[PBEsol] Sr3NF3 (Pm-3m): CBM effective mass = 0.39 m_e
[PBEsol] AlCuIr2 (Fm-3m): bulk modulus K = 255 GPa
[r²SCAN] Ca4RbKCs2Sb4 (I4mm), ε_[100] = -1%, uniaxial: wavenumber of the lowest-lying optical phonon at the Brillouin zone centre (negative if imaginary) = 37.42 cm-1, average ε∞ = 5.497, zero-frequency electronic refractive index (directional average) = 2.345
[PET-OMat-S+D3(BJ) (machine-learned potential)] Y2In2Se5S (Cm), -1.5% uniaxial strain along [001]: total energy per atom referenced to zero strain = 0.943 meV per atom, uniaxial normal stress (compression negative) = -0.748 GPa